DFT results

Compound; Space group; Functional; Result
Ru5NbZr2B2; P4/mbm; r2SCAN meta-GGA; "mean Bader basin volume (Zr) 12.4 Å³; mean Bader basin volume (Nb) 12.8 Å³; mean Bader basin volume (Ru) 16.9 Å³; mean Bader basin volume (B) 8.0 Å³"
Al2YbSe4; Cccm; r2SCAN meta-GGA; "nearest neighbours (Al–Se) 2.39 Å; nearest neighbours (Yb–Se) 3.13 Å"
Hf8C4N3; C2/m; r2SCAN meta-GGA; formation energy -1.4 eV/atom
BaAgCuS2; Cmme; r2SCAN meta-GGA; "elastic constant (C11) 67.6 GPa; elastic constant (C12) 28.4 GPa; elastic constant (C13) 40.1 GPa; elastic constant (C22) 118 GPa; elastic constant (C23) 57.6 GPa; elastic constant (C33) 85.2 GPa"
Li2AgBr3; Imm2; r²SCAN+rVV10; "mean Bader basin volume (Li) 3.8 Å³; mean Bader basin volume (Ag) 24.9 Å³; mean Bader basin volume (Br) 41.0 Å³"
GaHgTlF6; P312; r2SCAN meta-GGA; distance to the next valence band 0.94 eV
BiNa2Rb4P; P-6m2; r²SCAN+rVV10 shifted to the HSE06 gap; "calculated onset above band gap 0.39 eV; onset of direct absorption at 10 per μm 1.86 eV; direct absorption at 589 nm 30 per μm; efficiency of an ideal solar cell 0.5 μm thick by direct absorption 10.0 %"
PuLiKSe3; Cmcm; HSE06 hybrid DFT; calculated band gap 1.0 eV